| crystal | symmetry | system | functional | remark | result |
|---|---|---|---|---|---|
| reaction Al(CH3)* → Al* + CH3* on Al/Rh-terminated RhAl(110) precovered with 5.9 P per nm² | - | 1.01 nm² of surface per periodic cell | harmonic transition-state theory on optB88-vdW//rev-vdW-DF2 | the same calculation in rev-vdW-DF2 missed its lab check on clean surfaces' barriers; the surface itself rearranges; the barrier may be too low, as DFT didn't follow the whole path | log₁₀ of the forward rate constant k$_{f}$ (s⁻¹) at 200 °C -2.2; log₁₀ of the forward rate constant k$_{f}$ (s⁻¹) at 300 °C 0.3; log₁₀ of the forward rate constant k$_{f}$ (s⁻¹) at 400 °C 2.1; log10 of the reverse rate constant in s⁻¹ at 300 °C, per site at unit coverages 3.0 |
| reaction SiH3N(CH3)2* → SiH2N(CH3)2* + H* on Si-terminated PtSi(011) (axes b < a < c) precovered with 3.8 CH2CHCH2 per nm² | - | 1.58 nm² of surface per periodic cell | optB88-vdW//rev-vdW-DF2 | the same calculation in rev-vdW-DF2 missed its lab check on clean surfaces' barriers; it binds differently on the clean surface | E$_{TS}$(covered) − E$_{TS}$(clean), both relative to the gas phase 0.82 eV |
| gas-phase reaction HfCp2Cl2 + Si(OSiH3)3 → HfCp2Cl + SiCl(OSiH3)3 | - | second reactant: a molecular model of an E′ centre, which is a threefold Si with an unpaired electron; surface modeled: silica | r²SCAN-D4//ωB97X-D3(BJ) | not checked against measurements; strong spin-orbit coupling is left out | heat of reaction ΔH at 298 K -39.8 kJ mol⁻¹ |
| F-covered amorphous SiO$_{2}$ (4.1 F nm⁻²) | - | band of the Si-F stretch of F bonded to Si (4 modes per cell), cell covering 1.5 square nanometres | r²SCAN+rVV10 | such values missed their lab check in r2SCAN+rVV10; one small patch, and a learned potential made the glass | harmonic wavenumber of the lowest mode in the band 952 cm-1; max. harmonic freq. in the band 986 cm-1; harmonic infrared absorption frequency for surface-normal polarisation 973 cm-1; harmonic vibrational frequency (E ∥ surface) 957 cm-1 |
| amorphous 2:1:2 indium-gallium-zinc oxide | - | O atom (bonded to 1 In and 2 Ga; 2.79 Å from the defect) at interstitial H (charge -1; as a hydroxyl; nearest metals Ga at 2.3 Å, Ga at 2.5 Å, Ga at 2.6 Å, Zn at 2.6 Å and In at 2.6 Å) | LAK on r²SCAN geometries | such values missed their lab check; a learned potential made the glass; metals trap two of the electrons, and in HSE06 such forms are almost never as stable as charge +1; includes a lasting rearrangement of the glass | C_Q(¹⁷O) 5.39 MHz |
| amorphous 2:3:1 indium-gallium-zinc oxide | - | 36 Ga atoms, quenched structure 7, no defects | DFT-r2SCAN | not checked against measurements; a learned potential made the glass | SD over atoms of the Ga 1s chemical shift (initial state) 0.26 eV; minimum initial-state ΔBE(Ga 1s) referenced to the average BE -0.67 eV; maximum ΔE$_{B}$(Ga 1s) (initial-state, relative to the atoms' mean) 0.54 eV |
| Al$_{3}$Hf | I4/mmm | freestanding 2.35-nm-thick (112)-oriented thin film, TiAl3-type structure, 10 atomic layers, 300 K, conduction along [1$\bar{1}$0] | PBEsol + non-self-consistent spin-orbit coupling on rescaled r²SCAN geometries | not checked against measurements | ballistic conductance per unit width for a Fermi level shift of -0.2 eV 8.85 G₀/nm; ballistic conductance per unit width for a Fermi level shift of -0.1 eV 8.70 G₀/nm; ballistic conductance per unit width for a Fermi level shift of +0.1 eV 8.04 G₀/nm; ballistic conductance per unit width for a Fermi level shift of +0.2 eV 7.87 G₀/nm |
| MgO | - | magnesium-site aluminum complexed with a magnesium vacancy defect, charge 0, spin 1/2, about Cs symmetry, nucleus: O with 5 Mg at 2.00 to 2.07 Å, 3.05 Å from the atom with the most spin, mean of 2 alike | PBEsol on HSE06 geometries | HSE06, which gave the structure, may spread the hole too far; its structure isn't quite that of the measured centre | isotropic ¹⁷O hyperfine constant A$_{iso}$ -2.87 MHz; anisotropic ¹⁷O hyperfine coupling constant b (A∥ = a + 2b) -10.8 MHz; ¹⁷O quadrupole coupling constant 0.88 MHz; spin density integrated over the atom's Voronoi cell 0.071 electrons |